Computed values

formula, space group, system, method, remark, result, observed
PbCdTe2, P3m1, -, DFT (r2SCAN), doubtful, reciprocal of the direction-averaged inverse hole effective mass 0.486 m_e, -
zincblende AlAs, -, -, PET-MAD-S 1.6 (machine-learned potential), -, B0 68 GPa, bulk modulus 78.1 GPa
Sr2ZrSnO6, P4/m, -1% biaxial strain in the (001) plane, DFT (PBE), -, effective mass of electrons 0.44 m_e, -
In3GaSe4, P3m1, "uniaxially strained by +2% along [11-20], zero transverse strain", PBE+D3(BJ), -, average nearest-neighbor distance 2.621 Å; shortest In–neighbor distance in the first coordination shell 2.632 Å; distance from In to its farthest first-shell neighbor 2.795 Å, -
BC8 Sn, -, +2% [001] uniaxial strain, GFN1-xTB (tight binding), -, strain-induced change in total energy 1.181 meV atom⁻¹; uniaxial tensile stress (negative in compression) 0.625 GPa, -
Sn4S7Te, R3m, -1% biaxial strain parallel to (0001), hybrid DFT (HSE06), -, calculated min. direct gap 0.868 eV, -
Co5Ni2SiGe3, P-6m2, pressure: 12 GPa, DFT (PBE), -, "near-Fermi-level density of states (DOS, window half-width ≈ 0.4 eV) 0.808 states/eV per atom; spin polarization near EF -22.14 %; highest spin magnetic moment among all atomic sites 0.739 Bohr magnetons", -
Cd2MgTe3, I-4m2, -, PET-OMat-S (machine-learned potential), -, B0 35 GPa, -